First-principles data

Within rev-vdW-DF2, SiBr3CH3 adsorbed on Si-terminated NbSi2(10-12) is found to have a shortest Br-Nb distance (adsorbate Br, surface Nb) of 3.09 angstrom, a carbon–hydrogen bond length in the adsorbate of 1.10 angstrom, a carbon–silicon bond length in the adsorbate of 1.85 angstrom and a largest Si-Br bond length inside the adsorbate of 2.27 angstrom.